Calculated properties

clean Si(001)-(2×1) apart from the reaction site, reaction PH2* → PH* + H* (decomposition of an adsorbed fragment; the group's H moves to a surface Si atom that is three or more bonds from its site, and its P atom bonds to a surface Si atom that is bonded to its site) at neighbouring atoms of two dimers in one row (Si-PH2 and Si-H), 2.36 nm² supercell
functional: r2SCAN+rVV10
remark: the reference surface isn't in its lowest form
E_ZPE(TS) − E_ZPE(initial state): -0.10 eV

α-cristobalite SiO2(101) with 4.9 Si-H per nm², etch step (*O)3SiH + HF(g) + HF(g) → (*O)2SiHF + *OH + HF(g) (HF breaking the Si-O back bond, with a second HF as the proton's relay), cell area 1.63 nm²
functional: r2SCAN+rVV10
zero-point energy term ΔZPE in the reaction barrier from the adsorbed state: -0.07 eV
ΔE_ZPE of the transition state vs. separated reactants: 0.09 eV
ZPVE correction to ΔE_coads of the two molecules in the pre-reaction state: 0.15 eV
ZPE contribution to the overall reaction energy (reactants and products both separated): 0.10 eV